First-principles data

formula & case & theory & remark & result \\
\hline
α-cristobalite SiO2(101) surface with 4.9 single silanol groups per nm² & Si atom (in C2H8NSi; bonded to 2 H and N, and to O of the surface) of the adsorbed product of the step O-SiH2(NEt2)* → O-SiH2(NHEt)* + CH2=CH2 (earlier: SiH2(NEt2)2 binds at O-H and loses NEt2 as HNEt2), coverage 0.61 × 10¹⁴ cm⁻² & r2SCAN ΔSCF on r2SCAN+rVV10 geometries & its lab check passed, but had no case like this; the product may have lower forms & core-level Si 2p3/2 binding energy (from the vacuum level of the adsorbate-free surface, calibrated to one measured line) 107.49 eV; core-level Si 2p3/2 binding-energy shift (relative to the substrate's own line) -1.15 eV; initial-state part of the Si 2p3/2 shift (relative to the substrate's own line) -1.09 eV; final-state (screening) part of the Si 2p3/2 shift (relative to the substrate's own line) -0.06 eV \\
adsorbate-free (111) surface of CoSi2 with Si/Co/Si as its top three atomic layers & surface Si atom (bonded to 3 Co, and to Cl and Mo of the adsorbate; 0.3 Å above the adsorbate-free surface's top heavy atom) beside reacted MoCl5 (split into Cl3Mo (on Co and Si), Cl (on Co and Si) and Cl (on Si)), coverage 0.91 × 10¹⁴ cm⁻² & r2SCAN ΔSCF on r2SCAN+rVV10 geometries & its lab check passed, but had no case like this; other products may be lower & core-level Si 2p3/2 binding energy (from the Fermi level, calibrated to one measured line) 99.51 eV; core-level Si 2p3/2 binding-energy shift (relative to the substrate's own line) 0.12 eV; initial-state part of the Si 2p3/2 shift (relative to the substrate's own line) 0.18 eV; final-state (screening) part of the Si 2p3/2 shift (relative to the substrate's own line) -0.06 eV \\
clean surface of InGaZnO4 in the amorphous phase & Si atom (bonded to 4 Cl, and to O of the surface) of intact adsorbed SiCl4, coverage 0.86 × 10¹⁴ cm⁻² & HSE06 ΔSCF on r2SCAN+rVV10 geometries & its lab check passed, but had no case like this; one small patch, and a learned potential made the glass; at best metastable, as a reacted form is lower & core-level Si 2p3/2 binding energy (from the vacuum level of the adsorbate-free surface, calibrated to one measured line) 109.47 eV \\
Si(100)-(2×1), with one OH and one H on each dimer, and every OH on the same side of the row & surface Si atom (bonded to O and 2 Si, and to F of the adsorbate; 1.5 Å below the adsorbate-free surface's top heavy atom) beside reacted F2 (split into 2 × F (on Si)), coverage 0.85 per nm² & PBEsol ΔSCF on r2SCAN+rVV10 geometries & other products may be lower & core-level Si 2p3/2 binding energy (from the vacuum level of the adsorbate-free surface, calibrated to one measured line) 105.46 eV; core-level Si 2p3/2 binding-energy shift (relative to the substrate's own line) 1.75 eV \\